monoclinic HfO₂ (P2₁/c), Pd at the Hf position, in its lowest form at each charge / DD-r2SCAN (remark: not checked against measurements) / Ω_rel for q = -1 with E_F at the valence-band maximum: 4.1 Å^3 / V_rel (q = -1, E_F = CBM): 2.8 Å^3
α-cristobalite SiO₂(101) surface with 4.9 single silanols/nm², etch step (*O)3SiBr + H2O(g) → (*O)2SiBr(OH) + *OH (H2O breaking the Si-O back bond), 1.63 nm² cell / transition-state theory on HSE06-D3(BJ)//r2SCAN+rVV10 (remark: r2SCAN+rVV10 missed its lab check on barriers; a lower path may exist) / log10(r/s⁻¹) for barrier crossing per vacant site from the gas at 1 Torr and 25 °C: -20.1 / log10(r/s⁻¹) for barrier crossing per vacant site from the gas at 1 Torr and 250 °C: -10.7 / log10(r/s⁻¹) for barrier crossing per vacant site from the gas at 1 Torr and 600 °C: -5.6 / log base 10 of the per-second reaction rate constant of the adsorbed species at 25 °C: -19.0 / log base 10 of the per-second reaction rate constant of the adsorbed species at 250 °C: -5.8 / log base 10 of the per-second reaction rate constant of the adsorbed species at 600 °C: 1.2
second intermediate in the aqueous oxidation of the Si-H bond of Si(SiH3)(NH2)(OH)-H (a cluster model of silicon with nitrogen) by H2O2, 3 further explicit waters, etchant at 1 mol/L, multistep oxidation; at this point: adduct / B3LYP-D4/C-PCM / Si–H distance to the leaving group: 1.485 Å
interstitial B at the coincidence interface of B20 CoSi(001) with Ti-terminated TiN(111), most stable interstitial site, one solute atom per 1.15 nm², matched at 6:15 surface cells, rotated by 0°, TiN strained by 1.5% and -2.4% / r2SCAN (remark: not checked against measurements; an idealized interface, with no sites tried inside the TiN; the host has moments that may be an artifact; the interface was relaxed in a higher electronic state) / segregation energy relative to an interstitial site in bulk CoSi (negative = favourable): -2.90 eV